MgHf3N4 (I4/mmm)
functional: r2SCAN+rVV10
net magnetic moment μ: 0.0 μB per atom

KVOF4 (P2_1/c)
functional: DFT (r2SCAN)
net magnetic moment μ: 0.0 μB per atom